Calculated properties

Crystal & Case & Theory & Remark & Result \\
\hline
non-crystalline In–Ga–Zn oxide with [In]:[Ga]:[Zn] = 1:4:1 & O atom (neighbours Ga at 1.82 Å (which has 4 O), Zn at 2.00 Å (4 O), In at 2.18 Å (6 O)), defect-free quenched configuration #5, spectral broadening 1 eV, measured ZnO peak used as the energy calibration standard & LAK with a full core hole on r2SCAN geometries & not checked against measurements; a learned potential made the glass & O K-edge absorption intensity at the top of peak 1 of 3 (as a cross section) 0.99 Mb; σ_abs at O K-edge peak 2 of 3 0.95 Mb; σ_peak (O K-edge XAS, peak 3 of 3) 0.45 Mb \\
amorphous In-Ga-Zn oxide (In:Ga:Zn = 2:3:1) & O atom (neighbours Ga at 1.84 Å (which has 5 O), Ga at 1.84 Å (4 O)), defect-free, quenched sample 7, 1 eV broadening, energy scale calibrated to ZnO's measured peak & r2SCAN with a full core hole & not checked against measurements; a learned potential made the glass & O K-edge absorption intensity at the top of peak 1 of 4 (as a cross section) 1.19 Mb; σ_abs at O K-edge peak 2 of 4 0.85 Mb; σ_peak (O K-edge XAS, peak 3 of 4) 0.54 Mb; σ_peak (O K-edge, peak 4 of 4) 0.46 Mb \\
low-density amorphous InGaZnO₄ (5.24 g/cm³) & O atom (of a hydroxyl; neighbours Ga at 1.86 Å (which has 4 O), Zn at 1.92 Å (4 O); H at 0.982 Å; 0.98 Å from the defect) at interstitial H (charge +1; as a hydroxyl; nearest metals Ga at 2.4 Å, Zn at 2.4 Å, In at 3.1 Å, Ga at 3.3 Å and Ga at 3.3 Å), broadened by 1 eV, energy scale aligned to the experimental peak of ZnO & r2SCAN with half a core hole & not checked against measurements; a learned potential made the glass & O K-edge absorption intensity at the top of peak 1 of 2 (as a cross section) 1.66 Mb; σ_abs at O K-edge peak 2 of 2 0.45 Mb \\